Simulation summary

Compound  Symmetry  Method  Remark  E_mix (ref. BN and AlN, both P-6m2) [meV/atom]
AlBN2  Amm2  rVV10  doubtful: the cell and its end members may not have kept one structure  198.7